Computed values

tetragonal Cu$_5$ZnSe (P4/mmm) | DFT-HSE06 | volume: 14 Å^3/atom
monoclinic La$_2$Ti$_2$O$_7$ (C2/m) | DFT (LDA) (remark: doubtful) | effective mass of electrons: 2.16 m_e
orthorhombic SrPdAs (Cmcm) | optB88-vdW (remark: doubtful) | density of states within about 0.4 eV of the Fermi energy: 0.666 states/eV per atom
Rb3NbSeTe3 (R3m), -2.4% biaxial strain in the (0001) plane | DFT-HSE06 | computed lowest direct band-gap energy E$_{dir}$: 1.865 eV